ordered K0.5Na0.5B5C [P4/nmm, No. 129] / r2SCAN / ε∞ 5.63 / lowest zone-center optical phonon frequency 135 1/cm / ω_max(Γ) with LO–TO splitting 1324 1/cm
barium zinc oxide (BaZnO2) [P3_121, No. 152] / r2SCAN / ε∞ 3.88 / lowest zone-center optical phonon frequency 76 1/cm / ω_max(Γ) with LO–TO splitting 630 1/cm / mean polar phonon frequency 179 1/cm